* titanium molybdenum nitride TiMoN (P4/nmm): PET-OMAD-S (machine-learned potential) average volume per atom 11.5 Å^3/atom
* MgSnAsSb (R3m): LDA average volume per atom 30.0 Å^3/atom